First-principles data

When H interstitial near the o-Hf₀.₅Zr₀.₅O₂(100)/a-SiO₂ interface (site 6.2 Å deep in the orthorhombic Hf₀.₅Zr₀.₅O₂ from interface 2, bound to 1 O (charge +1) or to 1 Hf + 1 Zr (charge -1)) is calculated with HSE06 (remark: one site in one model; a metastable level; the H stays a proton, with its electrons on the stack's own atoms; this method missed its lab check; includes rebonding), the vertical transition level ε_v(-1 → 0) above the orthorhombic Hf₀.₅Zr₀.₅O₂ valence band maximum is 0.47 eV, the structural relaxation energy after vertical charging, q = -1 to q = 0 is 2.03 eV and the 1D configuration coordinate offset ΔQ, charge states 0/-1 is 7.9 amu^½ Å.

We ran HSE06 on H interstitial near the o-Hf₀.₅Zr₀.₅O₂(100)/a-Al₂O₃ interface (1.4 Å into the orthorhombic Hf0.5Zr0.5O2 from interface 1, bonded to 1 O + 1 Zr at charge +1, bonded to 2 Hf + 1 Zr at charge -2) (remark: one site in one model; one charge is only metastable; this method missed its lab check; includes rebonding) and found that its vertical transition level ε_v(-2 → -1) above the orthorhombic Hf₀.₅Zr₀.₅O₂ valence band maximum is 4.72 eV, its structural relaxation energy after vertical charging, q = -2 to q = -1 is 1.18 eV and its 1D configuration coordinate offset ΔQ, charge states -1/-2 is 9.0 amu^½ Å.